First-principles data

1. LiMn2O4 (Imma): r2SCAN+U swelling with the Li, against the emptied crystal 7.3 %, mean voltage for removing all the Li 3.89 V, mean binding energy of the Li 3.89 eV, energy above rivals with all the Li removed 67 meV per atom